First-principles data

Compound; Space group; Theory; Remark; Energy of mixing from LuAlF6 and LuAlH6 in the Fm-3m structure [meV/atom]
LuAlH4F2; #139; SevenNet-0 (machine-learned potential); doubtful: the cell and its end members may not have kept one structure; 77.94
LuAlH5F; I4mm; PBEsol+D3(BJ); doubtful: the cell and its end members may not have kept one structure; -0.827